Computed values

Formula	Space group	Method	Static index of refraction (electronic only)	High-frequency dielectric constant	n at 589 nm	Optical birefringence (λ → ∞)	Double refraction for 589 nm light	Abbe number
AuSc$_{3}$O$_{6}$	No. 2	r²SCAN shifted to the HSE06 gap	2.21	4.89	2.28	0.303	0.356	23
ZnMnPa2O8	C2	r²SCAN shifted to the HSE06 gap	2.39	5.69	2.51	0.087	0.095	14
CoSnF$_{4}$	No. 5	r²SCAN+U shifted to the HSE06 gap	1.75	3.07	1.80	0.106	0.139	22
BaFeBP$_{2}$O$_{9}$	No. 2	r²SCAN+U shifted to the HSE06 gap	1.73	2.98	1.76	0.094	0.118	33